Compound & Space group & Theory & Density [g/cm³] & Mean distance to the nearest neighbour [Å] & Lattice constant a [Å] & Lattice constant c [Å] & Mean distance from the Ti site to its 10 nearest neighbours [Å] & experimental value \\
\hline
TiGe$_{2}$ & I4/mmm, no. 139 & DFT (r2SCAN) & 6.655 & 2.753 & 3.361 & 8.529 & 2.778 & TiGe2 (TiSi2 type, Fddd): density 6.69 g/cm³ (X-ray) \\